Simulation summary

compound  case  method  remark  result
single Y atom on free-standing monolayer 1H-MoS2 with one S of the top layer substituted by O  transition state for permeation through the layer  r2SCAN+rVV10  -  height relative to the layer mid-plane (negative below) -0.40 Å; Bader partial charge of yttrium 1.69 e; Hirshfeld-partitioned spin magnetization on Y 0.15 Bohr magnetons; total spin magnetic moment 1 Bohr magnetons; shortest yttrium–oxygen distance 2.09 Å; shortest yttrium–sulfur distance 2.45 Å
one In atom on free-standing monolayer 1H-MoS2 with one S vacancy in the upper face  at the transition state for passing through  r2SCAN+rVV10  -  height relative to the layer mid-plane (negative below) -1.35 Å; Bader partial charge of indium 0.72 e; Hirshfeld-partitioned spin magnetization on In 0.04 Bohr magnetons; total spin magnetic moment 1 Bohr magnetons; shortest indium–sulfur distance 2.26 Å; shortest indium–molybdenum distance 2.51 Å
one iridium atom on an unsupported hexagonal BN monolayer with a 21.8° tilt boundary of five- and seven-membered rings, with B-B bonds  as adsorbed, incident from above  r2SCAN+rVV10  this method missed its lab check  height relative to the layer mid-plane (negative below) 2.06 Å
one Ru atom on suspended single-layer 1H-MoS2 with a pair of neighbouring V_S in the upper face  transition state for permeation through the layer  r2SCAN+rVV10  -  height relative to the layer mid-plane (negative below) -2.02 Å; Bader partial charge of ruthenium 0.40 e; Hirshfeld-partitioned spin magnetization on Ru 1.02 Bohr magnetons; total spin magnetic moment 2 Bohr magnetons; shortest ruthenium–sulfur distance 2.19 Å; shortest ruthenium–molybdenum distance 2.24 Å
one Ga atom on free-standing monolayer 1H-WS2 with one S vacancy in the upper face  where it lands from below  r2SCAN+rVV10  this method missed its lab check  height relative to the layer mid-plane (negative below) -3.45 Å
one He atom on free-standing monolayer h-BN with a single N vacancy  the relaxed defect's two sides differ, and one is called the upper, in its physisorption well on the upper side  r2SCAN+rVV10  -  height above the sheet's mid-plane 2.88 Å; lateral offset from the center of the defect 2.21 Å; AIM atomic charge q(He) 0.00 e; minimum guest-to-sheet helium–boron distance r_min 3.32 Å; minimum guest-to-sheet helium–nitrogen distance r_min 3.28 Å; greatest distance by which a membrane atom is displaced 0.01 Å
lone lithium atom on a free-standing one-layer 1H-MoTe2 membrane with one missing Te atom in the top face  as adsorbed, incident from above  r2SCAN+rVV10  this method missed its lab check  height relative to the layer mid-plane (negative below) 2.28 Å
Li adatom on a free-standing GaSe monolayer containing a single top-layer Se vacancy  as adsorbed, incident from above  r2SCAN+rVV10  this method missed its lab check  height relative to the layer mid-plane (negative below) 3.51 Å
one Mn atom on free-standing monolayer InSe with one Se vacancy in the upper face  at the transition state for passing through  r2SCAN+rVV10  -  height relative to the layer mid-plane (negative below) -0.33 Å; Bader partial charge of manganese 0.49 e; Hirshfeld-partitioned spin magnetization on Mn 3.74 Bohr magnetons; total spin magnetic moment 3 Bohr magnetons; shortest manganese–indium distance 2.61 Å; energy required to deform the sheet 1.20 eV
lone iron atom on a free-standing one-layer 1H-TaS2 membrane with one missing S atom in the top face  as adsorbed, bottom-side approach  rev-vdW-DF2  the same calculation in r2SCAN+rVV10 missed its lab check  height relative to the layer mid-plane (negative below) -1.86 Å
one Cu atom on free-standing monolayer 1T-PtSe2 with one Se vacancy in the upper face  where it lands from below  r2SCAN+rVV10  this method missed its lab check  height relative to the layer mid-plane (negative below) -2.20 Å
one Ti atom on a free-standing octahedral (1T) TiS2 monolayer missing one S atom from its upper face  transition state for permeation through the layer  r2SCAN+rVV10  -  height relative to the layer mid-plane (negative below) -1.41 Å; Bader partial charge of titanium 1.47 e; Hirshfeld-partitioned spin magnetization on Ti 1.13 Bohr magnetons; total spin magnetic moment 4.03 Bohr magnetons; shortest titanium–sulfur distance 2.24 Å; d_min(Ti-Ti) 2.66 Å
Al adatom on monolayer 1H-MoS2 (free-standing, one S vacancy in the upper face) under 2% biaxial tension  as adsorbed, bottom-side approach  r2SCAN+rVV10  this method missed its lab check  height relative to the layer mid-plane (negative below) -3.24 Å
one Ta atom on free-standing monolayer 1H-WS2 with two neighbouring S vacancies in the upper face  at the transition state for passing through  r2SCAN+rVV10  the highest hop lies on one face, not in the crossing  height relative to the layer mid-plane (negative below) -3.22 Å; Bader partial charge of tantalum 0.95 e; Hirshfeld-partitioned spin magnetization on Ta 2.86 Bohr magnetons; total spin magnetic moment 3 Bohr magnetons; shortest tantalum–sulfur distance 2.34 Å; energy required to deform the sheet 0.27 eV
one Ti atom on free-standing monolayer 1H-MoS2 with O in place of one S of the upper face  where it lands from above  r2SCAN+rVV10  this method missed its lab check  height relative to the layer mid-plane (negative below) 2.15 Å
single Li atom on free-standing monolayer 1H-WS2 with one S of the top layer substituted by O  as adsorbed, incident from above  r2SCAN+rVV10  this method missed its lab check  height relative to the layer mid-plane (negative below) 2.67 Å
single Ta atom on free-standing monolayer 1H-TaS2 with one S of the top layer substituted by O  as adsorbed, incident from above  rev-vdW-DF2  the same calculation in r2SCAN+rVV10 missed its lab check  height relative to the layer mid-plane (negative below) 2.06 Å
single Ti atom on free-standing monolayer 1H-MoTe2 with one Te of the top layer substituted by O  as adsorbed, bottom-side approach  r2SCAN+rVV10  this method missed its lab check  height relative to the layer mid-plane (negative below) -0.91 Å
one Cu atom on substrate-free monolayer 1H-WS2 with a W-centred vacancy including three of its first-shell S atoms (cut from the top face)  transition state for permeation through the layer  r2SCAN+rVV10  -  height relative to the layer mid-plane (negative below) -0.30 Å; Bader partial charge of copper 0.41 e; Hirshfeld-partitioned spin magnetization on Cu 0.05 Bohr magnetons; total spin magnetic moment 1 Bohr magnetons; shortest copper–sulfur distance 2.18 Å; shortest copper–tungsten distance 2.90 Å
one Sb atom on free-standing monolayer GaSe with one Se vacancy in the upper face  where it lands from below  r2SCAN+rVV10  this method missed its lab check  height relative to the layer mid-plane (negative below) -5.47 Å
Ne/h-BN (one atom on a free-standing monolayer with a single N vacancy)  the relaxed defect's two sides differ, and one is called the upper, in its physisorption well on the upper side  r2SCAN+rVV10  -  height above the sheet's mid-plane 2.79 Å; lateral offset from the center of the defect 2.69 Å; AIM atomic charge q(Ne) -0.01 e; minimum guest-to-sheet neon–boron distance r_min 3.28 Å; minimum guest-to-sheet neon–nitrogen distance r_min 3.23 Å; greatest distance by which a membrane atom is displaced 0.01 Å
B/h-BN (one atom on a free-standing monolayer with a single N vacancy)  the relaxed defect's two sides differ, and one is called the upper, where it lands from above  r2SCAN+rVV10  -  height above the sheet's mid-plane 0.57 Å; AIM atomic charge q(B) 0.30 e; magnetic moment in the PAW sphere of B 0.00 μB; shortest distance from the guest B to the sheet's B 1.63 Å; greatest distance by which a membrane atom is displaced 1.03 Å; net magnetic moment 0.00 Bohr magnetons
one Cr atom on free-standing monolayer 1T-PtSe2 with one Pt vacancy  where it lands from below  r2SCAN+rVV10  this method missed its lab check; the atom pulls one of the sheet's from its place  height relative to the layer mid-plane (negative below) 0.26 Å
one Cu atom on free-standing monolayer 1T-HfSe2 with one Se vacancy in the upper face  where it lands from below  r2SCAN+rVV10  this method missed its lab check  height relative to the layer mid-plane (negative below) -0.97 Å